With DD-PBE0 on HSE06 geometries, we obtain for a defect pair of a substitutional Se impurity and a H interstitial in diamond cubic Si in Fd3̄m (charge 0, spin 1/2, about C3v symmetry, nucleus: Si with 4 Si at 2.35 to 2.36 Å, 3.86 Å from the atom with the most spin, mean of 3 alike) (remark: the cell is far too small for this state; the isotropic part lacks core polarization) an isotropic ²⁹Si hyperfine coupling a of -19.8 MHz and an axial ²⁹Si hyperfine coupling b (A∥ = a + 2b) of -0.59 MHz.